Relaxed structures from a DFT study of Al(C2H5)3 adsorbed on Al/Sc-terminated Al3Sc(111) precovered with 2.5 (Cp) per nm²

They can include metastable forms and reference structures, such as a clean host or a free molecule. Learned potentials proposed many of the starting structures, and made any amorphous part.

A slab (Al85C31H40Sc28), relaxed in rev-vdW-DF2 with the first 56 atoms held:
184
Lattice="15.3199 0 0 -7.66 13.2674 0 0 0 27.5" pbc="T T F"
Sc 0 0 6
Al 7.66 0 6
Al 2.736 0.948 6
Al 10.396 0.948 6
Sc 5.471 1.895 6
Al 13.131 1.895 6
Al 0.547 2.843 6
Al 8.207 2.843 6
Al 3.283 3.791 6
Sc 10.943 3.791 6
Al -1.641 4.738 6
Al 6.019 4.738 6
Sc 1.094 5.686 6
Al 8.754 5.686 6
Al -3.83 6.634 6
Al 3.83 6.634 6
Al -1.094 7.581 6
Sc 6.566 7.581 6
Al 1.641 8.529 6
Al 9.301 8.529 6
Sc -3.283 9.477 6
Al 4.377 9.477 6
Al -0.547 10.424 6
Al 7.113 10.424 6
Al -5.471 11.372 6
Sc 2.189 11.372 6
Al -2.736 12.32 6
Al 4.924 12.32 6
Al 6.019 0.316 8.364
Al 13.678 0.316 8.364
Al 1.094 1.264 8.364
Sc 8.754 1.264 8.364
Al 3.83 2.211 8.364
Al 11.49 2.211 8.364
Sc -1.094 3.159 8.364
Al 6.566 3.159 8.364
Al 1.641 4.107 8.364
Al 9.301 4.107 8.364
Sc 4.377 5.054 8.364
Al 12.037 5.054 8.364
Al -0.547 6.002 8.364
Al 7.113 6.002 8.364
Al 2.189 6.95 8.364
Sc 9.848 6.95 8.364
Al -2.736 7.897 8.364
Al 4.924 7.897 8.364
Sc 0 8.845 8.364
Al 7.66 8.845 8.364
Al -4.924 9.793 8.364
Al 2.736 9.793 8.364
Al -2.189 10.74 8.364
Sc 5.471 10.74 8.364
Al 0.547 11.688 8.364
Al 8.207 11.688 8.364
Sc -4.377 12.636 8.364
Al 3.283 12.636 8.364
Sc 12.045 0.626 10.713
Sc 2.194 2.537 10.704
Sc 7.667 4.413 10.696
Al 2.776 5.363 10.744
Sc -2.202 6.319 10.731
Sc 3.28 8.212 10.719
Sc 8.764 10.126 10.691
Al 3.858 11.054 10.743
Sc -1.083 12.007 10.714
Al 4.394 0.655 10.797
Al -0.535 1.573 10.812
Al 7.113 1.58 10.828
Al 9.881 2.535 10.814
Al 4.934 3.471 10.82
Al 12.575 3.482 10.811
Al -0.018 4.393 10.754
Al 10.383 5.367 10.836
Al 5.49 6.338 10.805
Al 0.531 7.305 10.766
Al 8.186 7.278 10.831
Al -4.381 8.244 10.813
Al 6.028 9.144 10.798
Al -1.646 9.164 10.839
Al 1.077 10.083 10.769
Al -3.808 11.044 10.79
Al 6.573 12.011 10.821
Al -6.028 12.97 10.797
Al 1.64 12.999 10.775
Al 11.402 6.713 13.044
Al -5.417 11.425 13.028
Al -2.784 12.36 13.041
Al 2.769 0.913 13.061
Al 13.179 1.956 13.053
Al 8.295 2.804 13.056
Al -1.533 4.723 13.125
Al 5.979 4.79 13.066
Sc 1.11 5.689 13.062
Al 8.706 5.763 13.133
Al 3.776 6.551 13.08
Al 9.244 8.502 13.145
Al 4.363 9.578 13.067
Al -0.456 10.406 13.148
Al 7.061 10.397 13.058
Sc 2.202 11.372 13.1
Al 4.889 12.275 13.129
Al 10.384 0.928 13.209
Al 0.544 2.9 13.171
Al 3.274 3.842 13.156
Al -1.015 7.573 13.171
Al 0.092 13.255 13.152
Al 1.63 8.529 13.256
Sc 5.505 1.914 13.61
Sc 10.985 3.861 13.624
Sc -3.26 9.507 13.633
Sc 7.651 13.257 13.596
Sc 6.45 7.606 13.785
H 3.807 8.085 15.473
C 11.766 5.08 15.717
H -2.969 5.995 15.705
H 3.259 10.765 15.715
C 5.809 0.766 15.845
H 7.877 1.577 15.801
C 6.808 1.77 15.776
C 6.165 3.037 15.784
H -1.943 3.558 15.827
C 12.312 3.773 15.789
H 6.663 4.003 15.817
C 10.353 4.969 15.824
C 4.85 7.897 15.751
C -2.085 10.049 15.827
C -3.299 10.786 15.822
H 7.751 10.885 15.831
C 7.683 11.968 15.781
C 6.485 12.734 15.802
C -6.541 12.868 15.827
C 14.507 0.836 15.853
C 0.605 0.924 15.862
C 4.545 1.411 15.91
C 4.762 2.811 15.872
C 11.241 2.85 15.924
H 4.928 5.667 15.921
H 9.65 5.798 15.874
C 5.456 6.616 15.921
C -3.831 8.555 15.911
C -2.416 8.666 15.881
C 5.87 8.886 15.896
C -4.377 9.863 15.866
H 5.709 9.96 15.877
H -5.43 10.117 15.948
H -1.079 10.459 15.898
H -3.394 11.865 15.873
H 5.471 12.345 15.879
H -5.497 12.581 15.907
H -1.65 12.97 15.939
H 3.581 0.93 16.048
H 13.816 1.663 15.97
H 1.185 1.839 15.974
H 3.991 3.572 15.98
C 10.03 3.596 15.95
H 2.314 5.842 15.963
H -4.405 7.642 16.03
H -1.698 7.854 15.989
H 1.626 11.423 16.011
H 11.328 1.775 16.069
H 9.037 3.196 16.123
C 6.829 6.818 16.182
C 7.086 8.217 16.168
H 1.536 8.925 16.21
H 7.553 6.043 16.42
H 8.044 8.682 16.393
C 2.464 10.865 16.481
H 0.898 6.432 16.845
C 1.816 5.831 16.953
C 2.032 9.496 17.023
H 1.5 4.789 17.138
H 2.874 11.519 17.267
H 1.232 9.641 17.778
Al 3.348 8.267 17.893
C 2.732 6.384 18.058
H 5.447 10.749 18.145
H 3.611 5.725 18.187
H 5.669 8.318 18.935
H 2.198 6.322 19.026
C 4.754 8.909 19.13
C 5.091 10.409 19.131
H 4.211 11.023 19.381
H 5.88 10.665 19.857
H 4.441 8.605 20.148

A slab (Al85C31H40Sc28), relaxed in rev-vdW-DF2 with the first 56 atoms held:
184
Lattice="15.3199 0 0 -7.66 13.2674 0 0 0 27.5" pbc="T T F"
Sc 0 0 6
Al 7.66 0 6
Al 2.736 0.948 6
Al 10.396 0.948 6
Sc 5.471 1.895 6
Al 13.131 1.895 6
Al 0.547 2.843 6
Al 8.207 2.843 6
Al 3.283 3.791 6
Sc 10.943 3.791 6
Al -1.641 4.738 6
Al 6.019 4.738 6
Sc 1.094 5.686 6
Al 8.754 5.686 6
Al -3.83 6.634 6
Al 3.83 6.634 6
Al -1.094 7.581 6
Sc 6.566 7.581 6
Al 1.641 8.529 6
Al 9.301 8.529 6
Sc -3.283 9.477 6
Al 4.377 9.477 6
Al -0.547 10.424 6
Al 7.113 10.424 6
Al -5.471 11.372 6
Sc 2.189 11.372 6
Al -2.736 12.32 6
Al 4.924 12.32 6
Al 6.019 0.316 8.364
Al 13.678 0.316 8.364
Al 1.094 1.264 8.364
Sc 8.754 1.264 8.364
Al 3.83 2.211 8.364
Al 11.49 2.211 8.364
Sc -1.094 3.159 8.364
Al 6.566 3.159 8.364
Al 1.641 4.107 8.364
Al 9.301 4.107 8.364
Sc 4.377 5.054 8.364
Al 12.037 5.054 8.364
Al -0.547 6.002 8.364
Al 7.113 6.002 8.364
Al 2.189 6.95 8.364
Sc 9.848 6.95 8.364
Al -2.736 7.897 8.364
Al 4.924 7.897 8.364
Sc 0 8.845 8.364
Al 7.66 8.845 8.364
Al -4.924 9.793 8.364
Al 2.736 9.793 8.364
Al -2.189 10.74 8.364
Sc 5.471 10.74 8.364
Al 0.547 11.688 8.364
Al 8.207 11.688 8.364
Sc -4.377 12.636 8.364
Al 3.283 12.636 8.364
Sc 12.017 0.632 10.747
Al -0.569 1.608 10.733
Sc 2.159 2.533 10.693
Sc 7.667 4.451 10.682
Sc -2.181 6.323 10.697
Sc 8.766 10.134 10.724
Sc -1.089 12.001 10.688
Al 6.542 11.985 10.745
Al -5.963 12.974 10.75
Al 4.383 0.681 10.789
Al 7.082 1.594 10.827
Al 9.823 2.534 10.844
Al 4.92 3.442 10.764
Al 12.568 3.47 10.794
Al 0.011 4.44 10.801
Al 10.432 5.342 10.773
Al 2.726 5.354 10.818
Al 5.484 6.322 10.812
Al 0.559 7.274 10.826
Al 8.202 7.285 10.784
Al -4.35 8.239 10.794
Sc 3.292 8.216 10.757
Al -1.649 9.176 10.799
Al 6.023 9.166 10.832
Al 1.09 10.101 10.774
Al -3.813 11.086 10.839
Al 3.872 11.051 10.848
Al 1.613 12.975 10.789
Sc -0.001 0.009 13.035
Al -1.622 4.687 13.026
Al 8.857 5.703 12.985
Al 3.858 6.534 13.047
Al 9.34 8.487 13.021
Al 10.273 0.937 13.107
Al 13.227 1.908 13.097
Al 0.499 2.791 13.114
Al 8.095 2.816 13.145
Al 3.378 3.723 13.097
Al 5.953 4.585 13.053
Al 11.458 6.668 13.08
Al -1.09 7.654 13.072
Al -0.503 10.405 13.07
Al 7.07 10.488 13.145
Al -5.498 11.51 13.115
Al -2.741 12.529 13.074
Al 7.576 0.088 13.172
Al 1.591 8.598 13.158
Al 2.739 0.981 13.257
Al 4.353 9.544 13.313
Sc 2.169 11.409 13.25
Al 4.929 12.332 13.264
Sc 6.599 7.525 13.475
Sc -3.316 9.555 13.546
Sc 10.957 3.766 13.597
Sc 1.091 5.686 13.568
Sc 5.448 1.918 14.318
H 1.268 12.265 15.119
H 12.706 0.384 15.511
H 7.971 5.327 15.504
C 7.389 6.244 15.517
H 5.309 5.451 15.634
C 5.972 6.31 15.594
C -3.791 10.932 15.625
H -4.176 11.95 15.621
C 7.895 7.565 15.662
H 8.945 7.826 15.749
C -2.42 10.552 15.663
H -1.566 11.222 15.663
H 7.101 12.172 15.726
H 10.585 1.404 15.842
C 10.788 2.471 15.777
H 13.02 2.542 15.848
C 12.074 3.074 15.779
C 9.818 3.506 15.842
H 2.077 3.574 15.81
H -0.56 4.002 15.823
C 11.897 4.483 15.836
C 1.601 4.55 15.762
C 0.2 4.776 15.765
C 2.246 5.818 15.817
C -0.021 6.176 15.798
C 1.246 6.823 15.836
C 5.603 7.669 15.758
C 6.796 8.445 15.807
C -2.363 9.146 15.847
H 9.662 9.746 15.846
C -4.574 9.756 15.757
Al 3.859 11.234 15.813
H 8.748 3.352 15.937
C 10.504 4.748 15.886
H -2.636 5.225 15.935
H 3.311 5.991 15.935
H -0.99 6.659 15.883
H 4.598 8.04 15.925
C -3.689 8.651 15.898
H 0.55 10.04 15.943
C 1.878 11.767 15.915
H 10.052 5.726 16.017
H 1.418 7.89 15.961
H -1.45 8.58 16.002
H 6.853 9.514 15.995
H -3.974 7.619 16.085
C 5.07 12.821 16.237
C 5.428 0.728 16.505
H 3.248 1.239 16.52
H 7.615 1.198 16.531
C 6.585 1.549 16.506
C 4.285 1.567 16.496
C 4.737 2.912 16.496
C 6.154 2.901 16.505
H 4.108 3.796 16.546
H 6.787 3.781 16.566
C 0.961 10.778 16.65
C 6.525 12.524 16.607
H 2.076 12.64 16.574
H -2.24 12.913 16.56
H 14.715 0.139 17.008
H 0.109 11.284 17.136
H 4.54 13.217 17.13
H 3.42 9.145 17.359
C 4.106 10.011 17.398
H 1.487 10.216 17.433
H 6.604 11.728 17.366
H 5.117 9.583 17.454
C 3.858 10.808 18.695
H 2.88 11.316 18.711
H 4.622 11.586 18.839
H 3.891 10.158 19.586

A slab (Al85C31H40Sc28), relaxed in rev-vdW-DF2 with the first 56 atoms held:
184
Lattice="15.3199 0 0 -7.66 13.2674 0 0 0 27.5" pbc="T T F"
Sc 0 0 6
Al 7.66 0 6
Al 2.736 0.948 6
Al 10.396 0.948 6
Sc 5.471 1.895 6
Al 13.131 1.895 6
Al 0.547 2.843 6
Al 8.207 2.843 6
Al 3.283 3.791 6
Sc 10.943 3.791 6
Al -1.641 4.738 6
Al 6.019 4.738 6
Sc 1.094 5.686 6
Al 8.754 5.686 6
Al -3.83 6.634 6
Al 3.83 6.634 6
Al -1.094 7.581 6
Sc 6.566 7.581 6
Al 1.641 8.529 6
Al 9.301 8.529 6
Sc -3.283 9.477 6
Al 4.377 9.477 6
Al -0.547 10.424 6
Al 7.113 10.424 6
Al -5.471 11.372 6
Sc 2.189 11.372 6
Al -2.736 12.32 6
Al 4.924 12.32 6
Al 6.019 0.316 8.364
Al 13.678 0.316 8.364
Al 1.094 1.264 8.364
Sc 8.754 1.264 8.364
Al 3.83 2.211 8.364
Al 11.49 2.211 8.364
Sc -1.094 3.159 8.364
Al 6.566 3.159 8.364
Al 1.641 4.107 8.364
Al 9.301 4.107 8.364
Sc 4.377 5.054 8.364
Al 12.037 5.054 8.364
Al -0.547 6.002 8.364
Al 7.113 6.002 8.364
Al 2.189 6.95 8.364
Sc 9.848 6.95 8.364
Al -2.736 7.897 8.364
Al 4.924 7.897 8.364
Sc 0 8.845 8.364
Al 7.66 8.845 8.364
Al -4.924 9.793 8.364
Al 2.736 9.793 8.364
Al -2.189 10.74 8.364
Sc 5.471 10.74 8.364
Al 0.547 11.688 8.364
Al 8.207 11.688 8.364
Sc -4.377 12.636 8.364
Al 3.283 12.636 8.364
Sc 12.044 0.634 10.726
Sc 2.207 2.512 10.714
Sc 7.689 4.441 10.719
Sc -2.179 6.299 10.685
Sc 3.26 8.219 10.731
Sc 8.73 10.124 10.692
Al 3.864 11.062 10.748
Sc -1.07 12.018 10.691
Al 1.641 12.994 10.746
Al 4.399 0.605 10.828
Al 7.085 1.577 10.771
Al 9.87 2.537 10.81
Al 4.949 3.471 10.807
Al 12.577 3.468 10.829
Al 0.017 4.425 10.838
Al 2.721 5.38 10.791
Al 10.422 5.391 10.826
Al 5.5 6.335 10.8
Al 8.192 7.318 10.773
Al -4.355 8.242 10.789
Al -1.67 9.183 10.835
Al 6.005 9.157 10.81
Al 1.042 10.089 10.762
Al -3.819 11.027 10.782
Al 6.557 12.031 10.77
Al -6.012 12.931 10.776
Al -0.565 1.615 10.855
Al 0.526 7.266 10.851
Al 2.739 0.828 13.045
Al 8.158 2.749 13.012
Al 3.333 3.852 13.033
Al 8.76 5.857 13.009
Al 3.894 6.579 13.025
Al 7.027 10.49 13.012
Sc 2.178 11.398 13.042
Al 7.738 -0.001 13.122
Al 10.374 0.917 13.125
Al -1.644 4.675 13.101
Al 5.997 4.767 13.104
Al -3.793 6.776 13.094
Al -1.171 7.676 13.129
Al 9.441 8.558 13.108
Al 1.576 8.652 13.129
Al 4.322 9.586 13.133
Al -5.35 11.291 13.128
Al -2.758 12.135 13.085
Al 0.532 2.831 13.167
Al 13.165 1.876 13.326
Al -0.568 10.428 13.277
Al 4.91 12.325 13.272
Sc -7.619 13.239 13.317
Sc 10.832 3.829 13.512
Sc 5.425 1.854 13.562
Sc 1.119 5.739 13.568
Sc 6.549 7.672 13.615
Sc -3.26 9.456 14.33
H 8.197 12.013 15.102
H 1.114 0.401 15.413
H 8.102 3.889 15.424
C 9.188 3.921 15.484
C 9.971 5.11 15.532
H 9.584 6.124 15.527
H 3.511 0.203 15.645
C 5.723 0.576 15.715
C 4.34 0.907 15.651
C 10.053 2.819 15.723
C 2.041 6.815 15.684
C 0.629 6.956 15.743
H 2.753 7.638 15.7
C 6.791 9.109 15.704
H 7.035 10.169 15.72
C -7.303 12.918 15.742
H 9.759 1.777 15.821
C 4.222 2.318 15.756
H 3.282 2.86 15.825
C 11.319 4.737 15.791
H 3.34 4.999 15.833
C 2.345 5.43 15.77
H 0.1 7.905 15.783
C 7.712 8.037 15.832
C 5.475 8.564 15.754
H 4.556 9.145 15.815
H -1.513 12.841 15.751
Al 13.807 0.509 15.854
C 6.452 1.784 15.878
C 5.529 2.86 15.899
C 11.359 3.324 15.913
C 1.125 4.715 15.87
C 0.063 5.659 15.853
C 5.592 7.159 15.911
H 8.789 8.142 15.913
H 2.886 12.854 15.949
H 7.522 1.846 16.046
H 1.015 3.646 16.023
H -0.99 5.424 15.989
H 12.141 5.425 15.966
C 6.97 6.831 15.953
H 12.233 2.732 16.149
H 5.767 3.907 16.072
H 7.382 5.846 16.149
H 4.774 6.465 16.064
H 4.999 11.479 16.184
H -1.22 3.092 16.5
H 10.78 7.514 16.543
H -1.869 7.596 16.542
C -3.941 8.418 16.497
C -2.525 8.461 16.502
C -4.422 9.752 16.508
C -2.125 9.822 16.516
H -5.465 10.059 16.536
H -1.101 10.19 16.548
C -3.3 10.618 16.521
H -3.335 11.701 16.575
C 4.9 12.447 16.708
C 3.415 12.761 16.917
C -1.07 2.124 17.004
H 0.028 2.043 17.122
C -6.946 12.492 17.177
H -5.888 12.192 17.27
H 10.928 0.44 17.461
H 7.759 11.642 17.511
H 2.893 11.976 17.492
H 5.372 12.289 17.7
H 0.552 0.042 17.896
H 12.511 2.27 18.345
C 13.604 2.145 18.398
H 13.786 1.205 18.944
H -1.329 2.965 19.027

A slab (Al85C31H40Sc28), relaxed in rev-vdW-DF2 with the first 56 atoms held:
184
Lattice="15.3199 0 0 -7.66 13.2674 0 0 0 27.5" pbc="T T F"
Sc 0 0 6
Al 7.66 0 6
Al 2.736 0.948 6
Al 10.396 0.948 6
Sc 5.471 1.895 6
Al 13.131 1.895 6
Al 0.547 2.843 6
Al 8.207 2.843 6
Al 3.283 3.791 6
Sc 10.943 3.791 6
Al -1.641 4.738 6
Al 6.019 4.738 6
Sc 1.094 5.686 6
Al 8.754 5.686 6
Al -3.83 6.634 6
Al 3.83 6.634 6
Al -1.094 7.581 6
Sc 6.566 7.581 6
Al 1.641 8.529 6
Al 9.301 8.529 6
Sc -3.283 9.477 6
Al 4.377 9.477 6
Al -0.547 10.424 6
Al 7.113 10.424 6
Al -5.471 11.372 6
Sc 2.189 11.372 6
Al -2.736 12.32 6
Al 4.924 12.32 6
Al 6.019 0.316 8.364
Al 13.678 0.316 8.364
Al 1.094 1.264 8.364
Sc 8.754 1.264 8.364
Al 3.83 2.211 8.364
Al 11.49 2.211 8.364
Sc -1.094 3.159 8.364
Al 6.566 3.159 8.364
Al 1.641 4.107 8.364
Al 9.301 4.107 8.364
Sc 4.377 5.054 8.364
Al 12.037 5.054 8.364
Al -0.547 6.002 8.364
Al 7.113 6.002 8.364
Al 2.189 6.95 8.364
Sc 9.848 6.95 8.364
Al -2.736 7.897 8.364
Al 4.924 7.897 8.364
Sc 0 8.845 8.364
Al 7.66 8.845 8.364
Al -4.924 9.793 8.364
Al 2.736 9.793 8.364
Al -2.189 10.74 8.364
Sc 5.471 10.74 8.364
Al 0.547 11.688 8.364
Al 8.207 11.688 8.364
Sc -4.377 12.636 8.364
Al 3.283 12.636 8.364
Sc 12.045 0.636 10.726
Sc 2.209 2.513 10.715
Sc 7.691 4.442 10.719
Sc -2.178 6.3 10.684
Sc 3.26 8.22 10.73
Sc 8.731 10.125 10.693
Al 3.865 11.063 10.748
Sc -1.069 12.019 10.69
Al 1.642 12.996 10.746
Al 4.4 0.606 10.827
Al 7.087 1.579 10.772
Al 9.871 2.538 10.81
Al 4.951 3.473 10.808
Al 12.578 3.469 10.831
Al 0.018 4.427 10.838
Al 2.723 5.382 10.791
Al 10.423 5.392 10.827
Al 5.502 6.337 10.798
Al 8.193 7.319 10.773
Al -4.354 8.243 10.786
Al -1.67 9.184 10.836
Al 6.005 9.158 10.811
Al 1.043 10.091 10.761
Al -3.818 11.028 10.783
Al 6.558 12.033 10.769
Al -6.011 12.932 10.776
Al -0.564 1.617 10.855
Al 0.526 7.267 10.851
Al 2.742 0.829 13.044
Al 8.161 2.751 13.012
Al 3.336 3.855 13.03
Al 8.76 5.859 13.009
Al 3.901 6.584 13.024
Al 7.027 10.495 13.011
Sc 2.179 11.4 13.042
Al 7.738 0.001 13.123
Al 10.376 0.92 13.127
Al -1.639 4.679 13.103
Al 6.001 4.774 13.105
Al -3.79 6.78 13.092
Al -1.167 7.676 13.129
Al 9.447 8.561 13.107
Al 1.577 8.655 13.128
Al 4.323 9.587 13.133
Al -5.348 11.292 13.131
Al -2.755 12.14 13.086
Al 0.534 2.835 13.168
Al 13.166 1.879 13.323
Al -0.565 10.431 13.274
Al 4.912 12.327 13.272
Sc -7.617 13.243 13.316
Sc 10.835 3.833 13.514
Sc 5.427 1.86 13.562
Sc 1.126 5.743 13.569
Sc 6.555 7.679 13.618
Sc -3.251 9.46 14.33
H 8.201 12.019 15.105
H 1.118 0.407 15.412
H 8.108 3.93 15.424
C 9.194 3.949 15.487
C 9.992 5.127 15.534
H 9.619 6.146 15.525
H 3.535 0.189 15.646
C 5.74 0.599 15.722
C 4.352 0.907 15.652
C 4.21 2.317 15.749
C 10.045 2.836 15.726
C 2.069 6.821 15.676
C 0.657 6.969 15.744
H 2.784 7.641 15.685
C 6.797 9.13 15.698
H 7.031 10.192 15.71
C -7.301 12.925 15.742
H 9.738 1.798 15.823
H 3.261 2.843 15.813
C 11.335 4.737 15.792
H 3.361 4.999 15.82
C 2.367 5.434 15.762
H 0.133 7.919 15.787
C 7.728 8.068 15.827
C 5.487 8.574 15.757
H 4.562 9.148 15.819
H -1.479 12.872 15.762
Al 13.811 0.521 15.85
C 6.448 1.82 15.881
C 5.507 2.88 15.895
C 11.358 3.324 15.914
C 1.145 4.726 15.873
C 0.087 5.675 15.861
C 5.617 7.171 15.922
H 8.805 8.183 15.902
H 1.03 3.657 16.027
H -0.966 5.443 16.003
H 12.167 5.415 15.965
C 6.998 6.855 15.959
H 2.887 12.887 15.956
H 7.516 1.901 16.052
H 5.73 3.932 16.063
H 4.805 6.47 16.083
H 12.225 2.721 16.151
H 7.419 5.875 16.159
H 4.99 11.498 16.191
H -1.215 3.107 16.478
H -1.856 7.585 16.527
C -3.92 8.428 16.504
C -2.503 8.456 16.494
C -4.387 9.767 16.52
C -2.089 9.813 16.506
H -1.062 10.171 16.527
C -3.256 10.622 16.522
H 10.791 7.531 16.556
H -5.426 10.086 16.558
H -3.278 11.705 16.577
C 4.9 12.469 16.711
C 3.418 12.794 16.923
C -1.06 2.143 16.987
H 0.04 2.063 17.097
C -6.946 12.505 17.178
H -5.888 12.208 17.275
H 10.939 0.477 17.462
H 7.76 11.654 17.513
H 2.892 12.016 17.503
H 5.373 12.31 17.702
H 0.548 0.056 17.895
H 12.534 2.298 18.344
C 13.628 2.173 18.387
H 13.815 1.237 18.938
H -1.299 2.997 19.007

A slab (Al85C31H40Sc28), relaxed in rev-vdW-DF2 with the first 56 atoms held:
184
Lattice="15.3199 0 0 -7.66 13.2674 0 0 0 27.5" pbc="T T F"
Sc 0 0 6
Al 7.66 0 6
Al 2.736 0.948 6
Al 10.396 0.948 6
Sc 5.471 1.895 6
Al 13.131 1.895 6
Al 0.547 2.843 6
Al 8.207 2.843 6
Al 3.283 3.791 6
Sc 10.943 3.791 6
Al -1.641 4.738 6
Al 6.019 4.738 6
Sc 1.094 5.686 6
Al 8.754 5.686 6
Al -3.83 6.634 6
Al 3.83 6.634 6
Al -1.094 7.581 6
Sc 6.566 7.581 6
Al 1.641 8.529 6
Al 9.301 8.529 6
Sc -3.283 9.477 6
Al 4.377 9.477 6
Al -0.547 10.424 6
Al 7.113 10.424 6
Al -5.471 11.372 6
Sc 2.189 11.372 6
Al -2.736 12.32 6
Al 4.924 12.32 6
Al 6.019 0.316 8.364
Al 13.678 0.316 8.364
Al 1.094 1.264 8.364
Sc 8.754 1.264 8.364
Al 3.83 2.211 8.364
Al 11.49 2.211 8.364
Sc -1.094 3.159 8.364
Al 6.566 3.159 8.364
Al 1.641 4.107 8.364
Al 9.301 4.107 8.364
Sc 4.377 5.054 8.364
Al 12.037 5.054 8.364
Al -0.547 6.002 8.364
Al 7.113 6.002 8.364
Al 2.189 6.95 8.364
Sc 9.848 6.95 8.364
Al -2.736 7.897 8.364
Al 4.924 7.897 8.364
Sc 0 8.845 8.364
Al 7.66 8.845 8.364
Al -4.924 9.793 8.364
Al 2.736 9.793 8.364
Al -2.189 10.74 8.364
Sc 5.471 10.74 8.364
Al 0.547 11.688 8.364
Al 8.207 11.688 8.364
Sc -4.377 12.636 8.364
Al 3.283 12.636 8.364
Sc 12.039 0.644 10.699
Sc 2.192 2.539 10.718
Sc 7.662 4.417 10.726
Sc -2.186 6.322 10.71
Al 0.527 7.301 10.747
Sc 3.282 8.226 10.724
Al 6.019 9.203 10.744
Sc 8.759 10.104 10.715
Sc -1.105 12.007 10.684
Al 4.392 0.657 10.795
Al -0.529 1.569 10.806
Al 7.107 1.572 10.822
Al 9.862 2.528 10.824
Al 4.93 3.477 10.832
Al 12.57 3.492 10.81
Al -0.029 4.4 10.759
Al 2.769 5.382 10.753
Al 10.398 5.358 10.818
Al 5.451 6.308 10.751
Al 8.252 7.254 10.758
Al -4.367 8.221 10.818
Al -1.655 9.163 10.824
Al 1.096 10.124 10.818
Al -3.825 11.046 10.808
Al 3.822 11.071 10.818
Al 6.577 12.016 10.829
Al 1.639 12.927 10.817
Al -6.036 12.963 10.789
Al 2.772 0.9 13.04
Al 13.187 1.954 13.033
Al -5.449 11.452 13.04
Al 10.338 0.879 13.095
Al 8.237 2.764 13.058
Al 0.526 2.939 13.143
Al 3.25 3.905 13.125
Al -1.58 4.738 13.149
Al 5.981 4.853 13.131
Sc 1.09 5.709 13.078
Al 11.424 6.639 13.065
Sc 6.566 7.601 13.064
Al 1.551 8.466 13.08
Al 9.249 8.466 13.135
Al 4.497 9.484 13.073
Al -0.545 10.394 13.081
Al 4.951 12.291 13.088
Al -2.774 12.366 13.06
Al 0.034 13.256 13.136
Al 8.728 5.744 13.185
Al 3.834 6.644 13.238
Al -1.063 7.584 13.181
Al 7.092 10.412 13.183
Sc 5.455 1.972 13.61
Sc 10.947 3.771 13.619
Sc -3.324 9.495 13.622
Sc 0.015 0.045 13.661
Sc 2.226 11.281 13.694
H 1.521 6.156 15.548
H 3.183 8.788 15.466
C 2.79 9.786 15.69
C 0.885 1.035 15.83
C -0.519 1.239 15.84
H 12.205 1.736 15.822
C 10.222 2.747 15.816
C 11.636 2.659 15.787
C 4.352 2.817 15.757
C 5.674 3.344 15.762
H 3.438 3.408 15.806
C 12.16 3.98 15.848
H 5.932 4.401 15.821
C -4.227 8.583 15.809
H 0.588 9.446 15.792
C -4.606 9.949 15.764
C 1.416 10.148 15.811
H -5.633 10.306 15.78
C -3.422 10.733 15.841
C 5.819 1.054 15.918
C 4.445 1.404 15.86
H 1.631 1.825 15.865
H 9.549 1.895 15.857
H -1.003 2.209 15.88
C 6.577 2.254 15.864
C 9.863 4.121 15.879
H -2.11 4.255 15.93
C 11.066 4.878 15.903
H 10.39 7.756 15.852
C -2.811 8.516 15.9
H 5.676 8.517 15.938
C -2.318 9.85 15.924
C 3.571 10.966 15.858
H 4.657 10.998 15.879
H -3.37 11.816 15.909
C -6.536 12.905 15.907
C 6.513 13.235 15.91
H 3.61 0.719 15.966
H 7.651 2.333 15.984
H 8.857 4.522 15.986
H 11.142 5.951 16.034
H -2.213 7.614 16.022
C 7.53 12.243 15.953
H -5.565 12.431 15.998
H 5.446 13.053 16.008
H 6.215 0.052 16.061
H 4.236 6.43 16.117
H -1.285 10.149 16.069
H 7.372 11.173 16.079
C 1.354 11.542 16.051
C 2.683 12.046 16.081
H 0.452 12.118 16.245
H 2.967 13.073 16.299
H 6.666 7.111 16.383
H 0.206 5.354 16.46
C 1.201 5.821 16.56
C 5.839 7.761 16.73
H 1.909 5.029 16.854
C 4.553 6.977 17.028
H 0.432 7.725 17.289
C 1.226 6.999 17.545
H 6.21 8.306 17.613
H 4.774 6.176 17.764
Al 2.973 7.933 17.773
H 0.939 6.633 18.551
H 1.432 10.59 18.729
H 3.925 10.069 18.827
C 3.174 9.328 19.156
C 1.875 10.039 19.573
H 1.114 9.323 19.922
H 3.63 8.838 20.039
H 2.033 10.765 20.387
